Computed values

| compound | case | method | remark | result |
|---|---|---|---|---|
| 4H-CSi | Pd_Si, 4H polytype, charge -2, spin 1, on the hexagonal site of Si, about C3v symmetry, nucleus: Si with 4 C at 1.81 to 1.91 Å, 3.1 Å from the atom with the most spin, mean of 3 alike | PBEsol on HSE06 geometries | the ground state is unsure | net spin on the atom (in its Voronoi cell) 0.007 electrons |
| m-HfO2 | H_i-Sc_Hf associate, charge -1, spin 1/2, about C1 symmetry, nucleus: Hf with 7 O at 2.08 to 2.24 Å, 3.34 Å from the atom with the most spin | HSE06 | this charge is never the stable one | net spin on the atom (in its Voronoi cell) 0.115 electrons; net s spin on the atom (in its PAW sphere) 0.001 electrons; net p spin on the atom (in its PAW sphere) 0.002 electrons; net d spin on the atom (in its PAW sphere) 0.101 electrons |